First-principles data

compound, space group, functional, formation energy [eV per atom]
Mg3BeCd2Se6, P1, SevenNet-l3i5 (machine-learned potential), -0.95
NbTi2Zr3N6, "P3m1, trigonal", PET-MAD-S 1.6 (machine-learned potential), -1.81